We ran HSE06 on Ge5S6 in F-43m and found that its formation energy is -0.30 eV per atom.
We ran r2SCAN on Zr6Nb2O17 in C2 and found that its formation energy is -3.48 eV per atom.
We ran r2SCAN on Fe4Pd7Ga in Pmmm and found that its formation energy is -0.20 eV per atom.
We ran r2SCAN on Cm3TaO7 in Pnma and found that its formation energy is -3.48 eV per atom.
When LiB22N22 in P-1 is calculated with r2SCAN+rVV10, the formation energy is -1.34 eV per atom.
We ran r2SCAN+rVV10 on Bi2B3Br3 in P1 (spin polarization neglected) and found that its formation energy is -0.38 eV per atom.
When Tm2SnS4 in Fd-3m is calculated with r2SCAN+rVV10, the formation energy is -1.79 eV per atom.
We ran r2SCAN+rVV10 on Cs5HgCl4 in P4/mmm and found that its formation energy is -1.89 eV per atom.
When In2TiO5 in Pnma is calculated with r2SCAN+rVV10, the formation energy is -2.46 eV per atom.
When CeSiO in Cmcm is calculated with r2SCAN, the formation energy is -2.22 eV per atom.
We ran r2SCAN on TiTc2Si in Fm-3m and found that its formation energy is -0.59 eV per atom.
We ran r2SCAN on Co8Ir15Zn9 in P-6m2 and found that its formation energy is -0.10 eV per atom.
We ran HSEsol on Cu3AsS4 in I-42m and found that its formation energy is -0.33 eV per atom. Experimentally, Cu3AsS4 (enargite, Pmn21) has a formation enthalpy of -179 kJ/mol (298.15 K).
We ran PBEsol on La5RhTe4 in P4/nmm and found that its formation energy is -1.36 eV per atom.
We ran r2SCAN on Ti7WCu8P12 in Pm and found that its formation energy is -0.69 eV per atom.
When TiRuCl6 in Fdd2 is calculated with r2SCAN+U, the formation energy is -1.32 eV per atom.
When Ti2V9Se16 in P-1 is calculated with PBEsol, the formation energy is -0.86 eV per atom.
When Ni17Rh2O20 in P-1 is calculated with r2SCAN+U, the formation energy is -1.16 eV per atom.
When Cs2MgI2Cl2 in I4/mmm is calculated with r2SCAN+rVV10, the formation energy is -1.97 eV per atom.
We ran r2SCAN+rVV10 on LiMgGeO2(BO3) in Pbam and found that its formation energy is -2.49 eV per atom.
We ran HSE06 on LaLuO3 in R-3 and found that its formation energy is -3.56 eV per atom.
We ran HSE06 on RbW2O6 in Cmmm and found that its formation energy is -2.10 eV per atom.
We ran r2SCAN on HfO2 in Pca21 (no spin) and found that its formation energy is -3.78 eV per atom. In experiments on HfO2 (phase not stated), the formation enthalpy is -266 kcal/mol (298 K).
When Ni31GeO32 in Pm-3m is calculated with r2SCAN+U, the formation energy is -1.20 eV per atom.